formula & symmetry & case & functional & remark & result \\
\hline
Hf2Zr2MoC5 & R3m & neutral Hf-on-Zr antisite (site 1 of 2), 30-atom cell & rev-vdW-DF2 & doubtful: the cells may differ in a second way, such as a distortion that only some of them made, so their differences needn't come from the stated change & average DOS within approximately ±0.4 eV of the Fermi level 0.220 states/eV per atom \\
Au$_{9}$AgIn$_{2}$ & P4/mmm, #123 & Co substitutional on Au (CoAu) (site 2 of 4), 1 of 18 replaced & r²SCAN+rVV10 & - & average DOS within approximately ±0.4 eV of the Fermi level 0.311 states/eV per atom; spin polarisation near the Fermi level -5.65 %; net μ$_{spin}$ per cell 1.938 μ_B; maximum site-projected spin moment 1.963 μ_B \\
IrPd$_{3}$Ge$_{2}$Si$_{2}$ & Pm, #6 & As substitutional on Ge (AsGe) (site 2 of 2), As doping level: 25% & r²SCAN-L & - & average DOS within approximately ±0.4 eV of the Fermi level 0.288 states/eV per atom \\
CoPtPdCu & P4mm, #99 & Ni substitutional on Co (NiCo), 1 of 8 replaced & r²SCAN & - & average DOS within approximately ±0.4 eV of the Fermi level 0.689 states/eV per atom; spin polarisation near the Fermi level -52.63 %; maximum site-projected spin moment 2.292 μ_B \\
ScCu4In & F-43m & Ag substituting for Cu, 1 in 16 & r²SCAN+rVV10 & - & average DOS within approximately ±0.4 eV of the Fermi level 0.199 states/eV per atom \\
Ba$_{3}$Ge$_{2}$Si$_{2}$ & Immm, #71 & neutral native Ge interstitial (Ge$_{i}$), 35-atom supercell & PBEsol & - & average DOS within approximately ±0.4 eV of the Fermi level 0.458 states/eV per atom \\
ordered Mg$_{0.5}$Zn$_{0.5}$Sc & Fm$\bar{3}$m, #225 & Li substitutional on Zn (LiZn), 1 of 8 replaced & PBEsol & - & average DOS within approximately ±0.4 eV of the Fermi level 1.001 states/eV per atom \\
CaLa$_{4}$Se$_{5}$ & I4/m, #87 & - & r²SCAN & - & average DOS within approximately ±0.4 eV of the Fermi level 0.509 states/eV per atom \\
La$_{8}$PtPd$_{5}$ & I$\bar{4}$, #82 & neutral La vacancy (VLa) (next to 2 Pd and 1 Pt), 28-atom supercell & MS-PBEl & - & average DOS within approximately ±0.4 eV of the Fermi level 0.889 states/eV per atom \\
CrPt$_{2}$Al$_{4}$ & C2/m, #12 & Ge substitutional on Al (GeAl) (11-fold site), 1 of 24 replaced & HSE06 & - & average DOS within approximately ±0.4 eV of the Fermi level 0.148 states/eV per atom; net μ$_{spin}$ per cell 0.053 μ_B; maximum site-projected spin moment 3.553 μ_B \\
ZrTa2Ir9 & P4/mmm & neutral Ir vacancy (site 3 of 4), 24-atom cell & HSE06 & - & average DOS within approximately ±0.4 eV of the Fermi level 0.403 states/eV per atom \\
Zr$_{2}$Ti$_{3}$V$_{3}$N$_{4}$ & Pm, #6 & B substitutional on N (B$_{N}$) (next to 2 Ti and 4 V), 1 of 8 replaced & HSE12 & - & average DOS within approximately ±0.4 eV of the Fermi level 0.318 states/eV per atom \\